Calculated properties

orthorhombic Pca2_1 HfO2 with Y and Ce on 12.5% and 6.25% of the cation sites and compensating V_O on 3.12% of the O sites, σ = 0, single SQS configuration, Hf26Y4Ce2O62 by r2SCAN+rVV10 (remark: the polar phase is strongly distorted) -> mean static permittivity (at fixed strain) 25.6, static permittivity along the long axis a (at fixed strain) 20.9, static permittivity along b (at fixed strain) 26.2, static permittivity along the polar axis c (at fixed strain) 29.6
perovskite BaTiO3 with 1 Al for Ti and 1 F for O in 8 formula units, lowest arrangement found, stress-free, space group Cm, pseudocubic axes a ≤ b ≤ c, single domain at 0 K and fixed strain by PBEsol (remark: the same calculation in r2SCAN+rVV10 missed its lab check; functionals disagree over twofold along one direction; the cell is polar, so this may be a frozen ferroelectric's response) -> mean static permittivity 121, static permittivity along a 166, static permittivity along b 166, static permittivity along c 30.5
HfO2 in the monoclinic P21/c phase with cation-site fractions of 12.5% Al and 6.25% Ce and a compensating O-site vacancy fraction of 3.12%, σ = 0, single SQS configuration, Hf26Al4Ce2O62 by r2SCAN+rVV10 -> mean static permittivity (at fixed strain) 18.2, lowest principal static permittivity (at fixed strain) 15.7, middle principal static permittivity (at fixed strain) 18.4, highest principal static permittivity (at fixed strain) 20.5
t-phase Hf0.5Zr0.5O2 (P42/nmc) with 3.12% Be (cation-site basis) and 1.56% compensating O vacancies (O-site basis), +2% biaxial strain relative to the polar phase's (111) plane, lowest-energy orientation for this phase, one Zr16Hf15BeO63 SQS cell by PBEsol (remark: the same calculation in r2SCAN+rVV10 missed its lab check; the tetragonal cell is distorted, and is tetragonal only on average) -> mean static permittivity (at fixed strain) 29.8, static permittivity normal to the film (at fixed strain, with its fourfold axis at about 55° to the film's normal) 26.2, lowest principal static permittivity (at fixed strain) 22.7, middle principal static permittivity (at fixed strain) 29.7, highest principal static permittivity (at fixed strain) 36.9
Hf0.5Zr0.5O2 with the monoclinic P21/c structure, Mg acceptors on 3.12% of the cation sublattice, O-site vacancies (1.56%) providing charge compensation, +3% biaxial strain relative to the polar phase's (001) plane, lowest-energy orientation for this phase, one Zr16Hf15MgO63 SQS cell by r2SCAN (remark: not checked against measurements) -> mean static permittivity (at fixed strain) 19.1, static permittivity normal to the film (at fixed strain, with its long axis in the film's plane and its twofold axis in the film's plane) 20.8, mean optical permittivity 4.62, lowest principal static permittivity (at fixed strain) 16.4, middle principal static permittivity (at fixed strain) 20.1, highest principal static permittivity (at fixed strain) 21.0
anatase TiO2 supercell of 16 formula units with 1 Ti replaced by Y and 1 H added interstitially, lowest arrangement found, stress-free, space group Pm, the ideal anatase cell's axes a ≤ b, single domain at 0 K and fixed strain by r2SCAN+rVV10 with PBEsol's Born charges and ε∞ (remark: this method missed its lab check) -> mean static permittivity 44.9, static permittivity along a 54.3, static permittivity along b 53.1, static permittivity along c 27.2
Te-doped polar orthorhombic Hf0.5Zr0.5O2 (Pca2₁) with Te on 6.25% of cation sites, σ = 0, single SQS configuration, Hf15Zr15Te2O64 by LDA -> mean static permittivity (at fixed strain) 24.1, static permittivity along the long axis a (at fixed strain) 22.1, static permittivity along b (at fixed strain) 26.5, static permittivity along the polar axis c (at fixed strain) 23.6
undoped tetragonal ZrO2 (P42/nmc) with charge-uncompensated vacancies on 3.12% of O sites, Zr32O62 cell at its equilibrium lattice parameters by r2SCAN (remark: the same calculation in r2SCAN+rVV10 missed its lab check) -> mean static permittivity (at fixed strain) 54.3, lowest principal static permittivity (at fixed strain) 18.5, middle principal static permittivity (at fixed strain) 70.5, highest principal static permittivity (at fixed strain) 73.8
rutile TiO2 with 2 Ga for Ti and 2 Ta for Ti in 8 formula units, lowest arrangement found, stress-free, space group Imm2, the ideal rutile cell's axes a ≤ b, single domain at 0 K and fixed strain by LDA (remark: the same calculation in r2SCAN+rVV10 missed its lab check; functionals disagree on whether it's polar; the cell is polar, so this may be a frozen ferroelectric's response; undoped rutile TiO2 comes out much too soft) -> mean static permittivity 107, static permittivity along a 129, static permittivity along b 129, static permittivity along c 63.1
ZrO2 with the monoclinic P21/c structure, Al acceptors on 6.25% of the cation sublattice, O-site vacancies (1.56%) providing charge compensation, -1% biaxial strain relative to the polar phase's (001) plane, lowest-energy orientation for this phase, one Zr30Al2O63 SQS cell by r2SCAN (remark: not checked against measurements) -> mean static permittivity (at fixed strain) 19.1, static permittivity normal to the film (at fixed strain, with its long axis along the film's normal and its twofold axis in the film's plane) 16.4, mean optical permittivity 4.76, lowest principal static permittivity (at fixed strain) 16.0, middle principal static permittivity (at fixed strain) 20.1, highest principal static permittivity (at fixed strain) 21.3
In-doped polar orthorhombic ZrO2 (Pca2₁) with In on 6.25% of cation sites and charge-compensating vacancies on 1.56% of O sites, (111)-oriented film at -2% biaxial strain, single Zr30In2O63 special quasirandom structure by PBEsol (remark: not checked against measurements) -> mean static permittivity (at fixed strain) 25.2, static permittivity normal to the film (at fixed strain) 26.4, mean optical permittivity 5.46, static permittivity along the long axis a (at fixed strain) 21.1, static permittivity along b (at fixed strain) 26.2, static permittivity along the polar axis c (at fixed strain) 28.4
rutile TiO2 with 2 N_O + 1 V_O per 8 f.u., clamped single-domain crystal at 0 K, lowest-energy atomic arrangement found, optimized at zero stress, space group Imm2, referred to ideal rutile axes a ≤ b by r2SCAN+rVV10 with PBEsol's Born charges and ε∞ (remark: this method missed its lab check; undoped rutile TiO2 comes out much too soft) -> mean static permittivity 67.5, static permittivity along a 57.5, static permittivity along b 57.5, static permittivity along c 87.6
polar orthorhombic Pca2_1 phase of HfO2 with 12.5% of its cations replaced by Al plane by plane in adjacent planes normal to its a axis and 3.12% of its O sites vacant for charge compensation, Hf28Al4O62 cell at its equilibrium lattice parameters by r2SCAN (remark: the polar phase is strongly distorted) -> mean static permittivity (at fixed strain) 23.5, static permittivity along the long axis a (at fixed strain) 17.9, static permittivity along b (at fixed strain) 25.4, static permittivity along the polar axis c (at fixed strain) 27.3
rutile cell of 16 TiO2 formula units in which 1 N and 1 F occupy O sites, lowest arrangement found, stress-free, space group Fmm2, the ideal rutile cell's axes a ≤ b, single domain at 0 K and fixed strain by LDA (remark: the same calculation in r2SCAN+rVV10 missed its lab check; functionals disagree over twofold along one direction; functionals disagree on how polar it is; the cell is polar, so this may be a frozen ferroelectric's response; undoped rutile TiO2 comes out much too soft) -> mean static permittivity 233, static permittivity along a 204, static permittivity along b 204, static permittivity along c 291
polar orthorhombic (Pca21) HfO2 with Mg on 3.12% of the cation sites and compensating vacancies on 1.56% of the O sites, (111) film at +2% biaxial strain, one quasi-random Hf31MgO63 cell by r2SCAN+rVV10 (remark: not checked against measurements) -> mean static permittivity (at fixed strain) 23.1, static permittivity normal to the film (at fixed strain) 21.6, mean optical permittivity 4.65, static permittivity along the long axis a (at fixed strain) 19.6, static permittivity along b (at fixed strain) 25.0, static permittivity along the polar axis c (at fixed strain) 24.6
rutile-structured TiO2 with Ti-site Ge substitution (1 in 8 f.u.), pseudomorphic (101) film on IrO2, single-domain P-1 phase, ideal rutile frame, at 0 K and constant strain by r2SCAN+rVV10 with PBEsol's Born charges and ε∞ (remark: this method missed its lab check; undoped rutile TiO2 comes out much too soft) -> mean static permittivity 134, static permittivity normal to the film 148, static permittivity along a 143, static permittivity along b 111, static permittivity along c 147